Computed values

Li₃AgCl₃Br (I4mm), (100)-oriented surface, 12.9 Å slab; PBEsol; calculated band gap 2.67 eV
Na2TaNbO6 (C2); r2SCAN; calculated band gap 4.39 eV
MgCdZnO₃ (Cm), (010)-oriented surface, 5.0 Å slab; HSE06@PBE; calculated band gap 3.08 eV
ZnBi₂Te₄ (R-3m), freestanding sheet, 1-layer; HSE06; calculated band gap 0.97 eV
Rh2O3(II)-type alumina, (010)-oriented surface, 9.6 Å slab; HSE06; calculated band gap 4.17 eV; vs experiment: bulk Al2O3 (phase not stated): band gap = 8.8 eV (direct)
PbSiCTe (R3m); rVV10 (remark: doubtful: the gap is so narrow that the bands may be crossed or inverted); calculated band gap 0.04 eV
ordered Si₀.₅Ge₀.₅ (P-3m1), (11-20)-oriented surface, H-terminated 4.0 Å slab; PBE; calculated band gap 2.64 eV; vs experiment: Si0.5Ge0.5 (alloy, amorphous): optical gap = 1.43 eV (film, hydrogenated a-Si,Ge:H, about 50 at.% Ge, magnetron sputtered, Tauc plot)
Ba₂SrPbTi₄O₁₂ (Cm); HSE06; calculated band gap 3.69 eV